DFT results

We ran DFT-r2SCAN on Ni8N (Fm-3m) and found that its n(Ni 3d) per atom summed over filled states is 8.8, its barycentre of the filled part of the Ni 3d band referenced to the Fermi energy is -2.11 eV, its n(N 2p) per atom summed over filled states is 4.2 and its barycentre of the filled part of the N 2p band referenced to the Fermi energy is -7.56 eV.
We ran DFT-r2SCAN on Al9Ni3Zr2 (C2/c) and found that its bulk resistivity times mean free path along the axis where the product is largest is 49.7 ×10⁻¹⁶ Ω m².
When SrCo2(HAsO4)(AsO4)(OH)·H2O (P21/c) is calculated with DFT-HSE06, the max. abs. magnetic moment per Co atom (within atomic spheres) is 2.64 Bohr magnetons.
When Ca2CoIrN2 (Pmmm) is calculated with DFT-r2SCAN, the magnetic moment per atom is 0.00 μB per atom.
When KLiTiF6 (P312) is calculated with DFT-r2SCAN, the average atomic basin volume of potassium from Bader analysis is 20.4 Å^3, the average atomic basin volume of lithium from Bader analysis is 2.9 Å^3, the average atomic basin volume of titanium from Bader analysis is 6.5 Å^3 and the average atomic basin volume of fluorine from Bader analysis is 16.1 Å^3.
When MoNb3SeS7 (R3m) is calculated with r2SCAN+rVV10, the Nb 4d contribution to N(EF) in states per eV per Nb atom is 1.30, the Mo 4d contribution to N(EF) in states per eV per Mo atom is 0.14, the Se 4p contribution to N(EF) in states per eV per Se atom is 0.015 and the S 3p contribution to N(EF) in states per eV per S atom is 0.15.
We ran r2SCAN+rVV10 on K3Nd(C2O4)3·3H2O (P-1) and found that its B/G is 2.46, its longitudinal elastic wave velocity (vl) is 4.26 km/s, its sound velocity vT (shear mode) is 2.19 km/s, its mean sound speed is 2.45 km/s, its Debye characteristic temperature is 319 K and its theoretical minimum κL is 0.92 W/m-K.
We ran DFT-r2SCAN on Al4NiTm (Cmcm) and found that its bulk modulus K is 104 GPa.
When AlAu4Sc2Ca (R-3m) is calculated with DFT-r2SCAN, the bulk resistivity times mean free path along the axis where the product is largest is 22.8 ×10⁻¹⁶ Ω m².
When NpMgPbO6 (P-31c) is calculated with DFT-r2SCAN, the n-type DOS effective mass is 2.9 m_e, the electron effective density of states (Nc) at 300 K is 1.2e+20 cm^-3, the gap to the next-higher conduction band in the same spin channel is 0.31 eV, the density of states effective mass of holes is 28 m_e, the effective density of states for holes at T = 300 K is 3.8e+21 cm^-3 and the E(VB) − E(VB−1) in the spin channel of the valence-band maximum is 0.60 eV.
We ran DFT-r2SCAN on SnZn2GeN4 (Pmn21) and found that its modulus of rigidity is 84.6 GPa, its E is 217 GPa, its lateral contraction ratio ν is 0.29, its theoretical density is 6.36 g/cm^3, its incompressibility K is 169 GPa and its universal elastic anisotropy (AU) is 0.19.
When PdAu2F6 (P-1) is calculated with r2SCAN+rVV10, the B/G is 3.05, the longitudinal elastic wave velocity (vl) is 3.00 km/s, the sound velocity vT (shear mode) is 1.43 km/s, the mean sound speed is 1.61 km/s, the Debye characteristic temperature is 199 K and the theoretical minimum κL is 0.56 W/m-K.